r2SCAN meta-GGA gives Ti substituting for Sc at the Σ5 (310)[001] symmetric tilt grain boundary in L1_2-Al3Sc (solute swapped for a Sc atom 0.4 Å from the plane of the boundary, one per 1.06 nm² of boundary area) (remark: not checked against measurements) a segregation energy E_seg (zero: solute substituting in bulk Al3Sc, negative: bound) of 0.41 eV.